{"compound": "inverse spinel zinc orthostannate", "space_group": "P4₁22, No. 91", "system": "Nᵢ center", "method": "DFT-HSE06", "d_NN(N–O) at q = +3 [Å]": 1.23, "d_NN(N–O) at q = +2 [Å]": 1.31, "d_NN(N–O) at q = +1 [Å]": 1.21, "d_NN(N–O) at q = 0 [Å]": 1.32}
{"compound": "orthorhombic MgZnO₂", "space_group": "Pmc2₁, No. 26", "system": "N_O center, ordered alloy, lattice site 2a, coordination shell Mg ×2, Zn ×2 at avg. 1.98 Å", "method": "DFT-HSE06", "d_NN(N–O) at q = +3 [Å]": 1.25, "displacement of N from the lattice site in charge state +3 [Å]": 0.76, "d_NN(N–Zn) at q = 0 [Å]": 1.96, "displacement of N from the lattice site in charge state 0 [Å]": 0.10, "d_NN(N–Zn) at q = -1 [Å]": 1.91, "displacement of N from the lattice site in charge state -1 [Å]": 0.05}
{"compound": "B-tantala", "system": "Nᵢ center", "method": "DFT-HSE06", "remark": "this charge state isn't settled", "d_NN(N–O) at q = +5 [Å]": 1.23}